DFT results

When the aqueous cleavage of the Si-O bond of Si(CH=CH2)(OH)2-OSiH3 (a cluster model of a low-k film or a silane's monolayer) by water (neat H₂O, associative path, 3 added explicit H₂O) is calculated with LC-ωPBE-D3(BJ)/SMD//B3LYP-D4 (remark: this method missed its lab check), the Gibbs energy of the reactant complex relative to the separated reactants (25 °C) is 12.4 kJ/mol, the Gibbs energy of the intermediate relative to the separated reactants (adduct, 25 °C) is 99.4 kJ/mol and the Gibbs energy of the product complex relative to the separated reactants (25 °C) is 25.8 kJ/mol.

When the reaction Si-C + H2S → Si-SH + H-C of one molecule with one Si-C bond in hydrogenated amorphous silicon carbon nitride (SiCN:H) with 39 at.% H (model composition Si₃₆N₂₂C₂₈H₅₄) (at one 1.85 Å bond picked as typical, with the attacked Si bonded to 1 H, 1 N and 2 C, and the leaving C to 1 H and 3 Si at angles of 106°, 110° and 116° to the bond, with the molecule beside it, before it reacts) is calculated with r2SCAN+rVV10 (remark: the glass is a bond-switching model), the Bader charge of the attacked Si is 2.82 e, the Bader charge of the leaving C is -2.12 e, the Bader charge of the molecule's S is -0.05 e and the Bader charge of the transferred H is -0.03 e.

When the Cu_Rh defect 0.2 Å beneath the Al/Rh-terminated (110) surface of RhAl is calculated with rev-vdW-DF2, the height of Cu above the clean surface's top atoms is -0.13 Å, the displacement of Cu from the lattice site is 0.06 Å, the distance from Cu to the nearest Al is 2.56 Å, the distance from Cu to the nearest Rh is 2.92 Å, the Bader charge of Cu is -0.67 e and the largest displacement of a host atom is 0.07 Å.

When a free-standing (011) film of 8 cation layers cut from polar orthorhombic (Pca21) Hf0.5Zr0.5O2 (polar axis c, Hf and Zr in alternate planes, with 2 × (F⁻ added on the positive face and O replaced by F on the negative face) per 37 Å² cell, faces named by its polarization as cut) is calculated with r2SCAN on r2SCAN+rVV10 geometries (remark: not checked against measurements; the film left that phase as it relaxed, and what it became depends on the search), the excess energy per surface area (mean of both faces, relative to the crystal and free HF and H2O at 0 K) is 0.645 J/m², the energy relative to the bulk monoclinic (P21/c) phase and free HF and H2O at 0 K is 243.3 meV per cation and the vacuum level at the polarization's positive face minus that at its negative face is 0.00 eV.